Calculated properties

Crystal	System	Method	Remark	Result
(101) surface of α-cristobalite SiO2 with 4.9 Q³ silanols/nm²	band of the O-H stretch of weakly hydrogen-bonded OH bonded to Si (the 3rd highest in wavenumber of 3 such; one mode per cell) at the reacting site after the step Hf-O-H* + HfCl4 → Hf-O-HfCl3* + HCl (earlier: HfCl4 binds at O-H and loses Cl as HCl, then H2O replaces the grafted group's Cl with OH, releasing HCl (three times)), computational cell 1.6 nm² in area	PBEsol	such values missed their lab check in r2SCAN+rVV10; the product may have lower forms	harmonic normal-mode frequency 3403 1/cm
non-crystalline GeO2	one H2 molecule, at one cell's bottleneck, in a ring of 9 Ge and 9 O atoms, centred 2.29 Å from the nearest atom of the undisturbed glass, closest contact H to O 2.42 Å	PBE0-D3(BJ) on r²SCAN+rVV10 geometries	not checked against measurements; a learned potential made the glass; the top is approximate, as no saddle converged	gas permeation barrier, taken as the maximum insertion energy along the easiest path through the glass with respect to the free gas 0.19 eV; percolation barrier for diffusion through the glass, measured from the deepest site 0.33 eV
a-InGaZnO4 (6.9 OH/nm²)	band of the antisymmetric Zn-O stretch of O bonded to two Zn and Zr (one mode per cell) at the reacting site before the step O-ZrCl3* + H2O → O-ZrCl2(OH)* + HCl (earlier: ZrCl4 binds at O-H and loses Cl as HCl), computational cell 1.2 nm² in area	rev-vdW-DF2	such values missed their lab check in r2SCAN+rVV10; one small patch, and a learned potential made the glass; other bonds also changed, which the equation doesn't show; less sure, as it couples to atoms that were held	harmonic normal-mode frequency 437 1/cm
vacant Si site near the interface between a pseudomorphic Si0.75Ge0.25 layer and its Si(001) substrate	within Si0.75Ge0.25, 3.4 Å from interface no. 1	r2SCAN	one site in one model; a metastable level in HSE06; a nearby site is lower; a lower state of another sort isn't counted; the same calculation in HSE06 missed its lab check	(0/-1) charge transition level above the VBM of Si0.75Ge0.25 0.41 eV
the reaction CH3CH(CH3)CH3* → CH3CH(CH2)CH3* + H* on θ-CuAl2(101)	-	non-spin-polarized r²SCAN+rVV10//rev-vdW-DF2	the same calculation in rev-vdW-DF2 missed its lab check; these minima needn't be the lowest	forward Eb with the local minimum just ahead of the TS on the path as initial state 1.392 eV; reverse barrier height measured from the first local minimum past the saddle point 1.124 eV
the gas-phase protolysis Ga(CH3)2I + HI → Ga(CH3)I2 + CH4	-	PBE0-D3(BJ)//ωB97X-D3(BJ)	the same calculation in ωB97M-V missed its lab check on activation energies	ΔH‡ (298 K, singlet path, vs. separated reactants) 21.0 kJ/mol
CH3OH* → CH3O* + H* on Ru(10-15) precovered with 1.2 dmbd nm⁻²	1.69 nm² cell, dmbd: 2,3-dimethylbutadiene	harmonic transition-state theory on rev-vdW-DF2	this method missed its lab check on clean surfaces' barriers	log10 k_fwd (s⁻¹) at 200 °C 10.1; log10 k_fwd (s⁻¹) at 300 °C 10.5; log10 k_fwd (s⁻¹) at 400 °C 10.9; log10 of the backward rate constant in site⁻¹ s⁻¹ at 300 °C and unit coverages 1.4
post-reaction complex for the gas-phase ligand metathesis RuF5 + BCl3 → RuClF4 + BCl2F	spin multiplicity 4	ωB97X-D3(BJ)	-	Ru-F internuclear distance for the bond broken in going from reactants to products 2.24 Å; Ru–F Mayer BO (bond cleaved in the reaction) 0.20; B-Cl internuclear distance for the bond broken in going from reactants to products 3.08 Å; B–Cl Mayer BO (bond cleaved in the reaction) 0.05; Ru–Cl separation for the bond created by the reaction 2.23 Å; Mayer bond order for the ruthenium–chlorine bond established in the course of the reaction 1.08